According to DFT-r2SCAN, EuCoC2 (Amm2) has a magnetic moment of 1.50 μB/atom.

At the DFT-r2SCAN level, NaNiTiF7 (Imma) (element: Na) shows an energy relative to competing phases after complete removal of sodium of 56 meV per atom.

At the HSE06+D3 level, Cu2ZnSiTe4 (I-42m) shows a theoretical smallest direct gap of 1.31 eV, a crystal density of 5.95 g cm⁻³ and an energy above the convex hull of competing phases of -6 meV per atom. In experiments on Cu2ZnSiTe4 (I-42m), the band gap is 1.47 eV (stannite, 300 K, direct) and the density is 5.77 g/cm³ (stannite, 300 K, X-ray).

According to r²SCANh, double perovskite LiBa2ReO6 (Fm-3m) has a magnetic moment of 0.00 μB/atom.

According to r²SCAN+rVV10, Cs3SeS2 (P31m) has a crystal density of 3.73 g cm⁻³, an energy above the convex hull of competing phases of 22 meV per atom and a cohesive energy E_c of 3.01 eV per atom.

According to r²SCAN+rVV10, RbLiSiP2 (Cmme) has a volume of 22.6 Å3/atom.

At the r²SCAN+rVV10 level, CsCrP (P2_1/m) shows a crystal density of 3.35 g cm⁻³, an energy above the convex hull of competing phases of 76 meV per atom, a cohesive energy E_c of 3.09 eV per atom and a N(E_F) of 0.30 per eV per atom.

At the DFT-r2SCAN level, ordered BaSb0.5As0.5 (P31m) shows an E_form of -1.25 eV per atom.

According to DFT-r2SCAN, Ni6PtSb (P-6m2) has a volume of 12.2 Å3/atom.

At the the learned potential PET-OMATPES, at its own relaxed structure and not DFT's level, Co2Pt2O8H3 (P1) shows a volume after relaxation with a machine learning potential of 9.71 Å3/atom, a ML-potential energy of formation for structures optimised with the same potential of -0.892 eV per atom and a machine-learned force field energy above the hull of competing phases at MLFF-optimised geometries of 79 meV per atom.

According to r²SCAN+U, Pt2TiO6 (P4_2/mnm) (spin polarization neglected) has a shear modulus of 85.1 GPa and a modulus of elasticity of 230 GPa.

According to r²SCAN+rVV10, Ca2CdSb2 (Cmc2_1) has a magnetic moment of 0.00 μB/atom.

According to r²SCAN+U, KCaMnO4 (Cm) has a magnetic moment of 0.00 μB/atom.

According to r²SCAN+rVV10, Rb2Tl2In (P1) has a magnetic moment of 0.00 μB/atom.

At the DFT-PBE level, CaIrF7 (C2/m) shows a volume of 15.6 Å3/atom.

According to DFT-r2SCAN, TiPtGa (P63/mmc) (no spin) has an E_form of -0.89 eV per atom.